Simulation summary

According to DFT (r2SCAN), CrW3O12 (space group I4mm) has a formation energy of -2.0 eV/atom.
According to DFT (r2SCAN), InVO4 (space group Cmcm) (+3% biaxial strain in the (001) plane) has an energy relative to the unstrained cell of 13.89 meV/atom and a mean in-plane stress, positive in tension of 5.433 GPa.
According to hybrid DFT (HSE06), Ni5Ir (space group P-62m) (remark: doubtful) has a volume of 12 Å³/atom.
According to DFT-PBEsol, Co4MnV5 (space group P4/mmm) has a computed band gap of 0.0 eV.
At the hybrid DFT (HSE06) level, Al3Ni2CoRu2 (space group R3m) (remark: doubtful: the run may have ended in a false, metastable or unconverged electronic or spin state) shows a density of states within about 0.2 eV of the Fermi level of 0.356 states/eV per atom, a spin polarisation near the Fermi level of -24.55 % and a largest spin moment on one atom of 2.292 μB.
At the PET-MAD-S 1.6+D3(BJ) (machine-learned potential) level, Al4Ga4Se7S (space group P3m1) shows a bulk modulus of 35 GPa.
At the rVV10 level, Al5Ag3 (space group Cm) shows a density of states within about 0.2 eV of the Fermi level of 0.271 states/eV per atom.
According to DFT-PBEsol, AuV (space group P4/mmm) (-3% uniaxial strain along [001]) has a density of states within about 0.2 eV of the Fermi level of 1.336 states/eV per atom, a mean Fermi velocity of 3.299 10⁵ m/s, an energy relative to the unstrained cell of 5.070 meV/atom and a uniaxial stress, positive in tension of -2.890 GPa.
At the DFT (r2SCAN) level, Re2NbS4Se2 (space group P3m1) shows a density of states within about 0.2 eV of the Fermi level of 0.680 states/eV per atom.
According to DFT-PBEsol, Cu2Rb5KBr4 (space group C2/m) (on the lattice of KRb5Au2Br4) (remark: doubtful) has an electron effective mass of 0.75 m_e.
According to PET-MAD-S 1.6+D3(BJ) (machine-learned potential), SnGeS2Se2 (space group Cm) has a volume of 23 Å³/atom.
According to B3LYP, GaAgBa4O6 (space group Cmcm) (at 20 GPa) has a computed smallest direct gap of 3.719 eV.
According to GFN1-xTB (tight binding), Ga4AlAs5 (space group I-4) (+1.5% biaxial strain in the (001) plane) has an energy relative to the unstrained cell of 2.441 meV/atom and a mean in-plane stress, positive in tension of 1.109 GPa.
At the DFT (r2SCAN) level, InZr2N (space group R3m) (on the lattice of Ti2InN) shows a mean distance to the nearest neighbour of 2.344 Å and a mean distance from the Zr site to its 3 nearest neighbours of 2.163 Å.
At the hybrid DFT (HSE06) level, HfLiNaTeO6 (space group R3) shows a density of 5.708 g/cm³, a mean distance to the nearest neighbour of 1.988 Å, a lattice constant a of 5.332 Å, a lattice constant c of 15.31 Å and a mean distance from the Hf site to its 6 nearest neighbours of 2.084 Å.
At the DFT-PBEsol level, NiMnCoFe (space group P2/m) (on the lattice of FeCoPtNi) shows a magnetic moment of 2.0 μB/atom. As measured, unstrained NiMnCoFe (fcc, Fm-3m) has a saturation moment per atom of 0.19 μB (as-cast, not at 0 K).
According to HISS+SOC, AlAuSc2 (space group P4/mmm) has a computed band gap of 0.0 eV.
At the PET-MAD-S 1.6 (machine-learned potential) level, Au6TaMg (space group P4/mmm) (+1.2% biaxial strain in the (100) plane) shows a volume of 18 Å³/atom.
At the r²SCAN-L level, Li2CsBr3 (space group P-4m2) shows an electron effective mass of 0.38 m_e.
According to DFT (r2SCAN), VNi7 (space group Fm-3m) (remark: doubtful) has an elastic constant C44 of 143.9 GPa, a largest spin moment on one atom of 0.972 μB, a Poisson's ratio (Hill average) of 0.299, a longitudinal speed of sound in a polycrystal of 6.274 km/s, a transverse speed of sound in a polycrystal of 3.360 km/s and an elastic Debye temperature of 506.7 K.
At the WC level, B2 MnNi (+2% uniaxial strain along [001]) shows a density of states within about 0.2 eV of the Fermi level of 0.783 states/eV per atom, a mean Fermi velocity of 3.254 10⁵ m/s, a spin polarisation near the Fermi level of -61.17 % and a largest spin moment on one atom of 3.329 μB.
At the DFT-PBEsol level, Ti7Fe4Co2 (space group C2/m) shows a lattice constant a of 8.459 Å, a lattice constant b of 4.797 Å, a lattice constant c of 8.860 Å, a density of 6.600 g/cm³, a mean distance to the nearest neighbour of 2.464 Å and a β of the conventional cell of 108.8 °.
At the hybrid DFT (HSE06) level, WCeO4 (space group C2/c) (remark: doubtful) shows a computed band gap of 1.0 eV.
At the SOGGA level, In5Pd8Ni (space group Amm2) (on the lattice of NiAg8In5) shows a density of states within about 0.4 eV of the Fermi level of 0.593 states/eV per atom.
At the DFT-PBEsol level, AlInZrHf (space group P4mm) shows a lowest optical phonon at the zone centre (negative if imaginary) of 91.19 cm⁻¹.
According to RPA@r²SCAN, MoZnN2 (space group P63mc) has a formation energy of -0.3 eV/atom.
At the hybrid DFT (HSE06) level, CrRhPtPd (space group P4mm) (+1.5% biaxial strain in the (100) plane) shows a density of states within about 0.4 eV of the Fermi level of 0.542 states/eV per atom and a largest spin moment on one atom of 3.257 μB.
At the vdW-DF level, PdFe2Ti3 (space group P4/mmm) shows a density of states within about 0.2 eV of the Fermi level of 0.705 states/eV per atom.
According to DFT-PBEsol, Pt6CoCr (space group P4mm) has a formation energy of -0.1 eV/atom.
At the DD-RSH-CAM level, TiPb2O4 (space group I4/mmm) (on the lattice of Ca2TiO4) shows a computed band gap of 2.4 eV.
According to DFT (r2SCAN), Mn2Sr2OSe2F2 (space group I4/mmm) (spins alternating (101) planes) has a largest spin moment on one atom of 4.367 μB and an energy relative to the ferromagnetic start of -156.7 meV per Mn atom.
According to SCAN+rVV10, LuLaO3 (space group Pnma) has a computed smallest direct gap of 4.839 eV. In experiments on it, the optical gap is 5.6 eV (perovskite).